ordered Mg<sub>0.5</sub>Hg<sub>0.5</sub>SiP<sub>2</sub> (I-4) by r2SCAN+SOC => undoped conductivity over relaxation time (900 K) 0.00020 ×10¹⁸ per Ω m s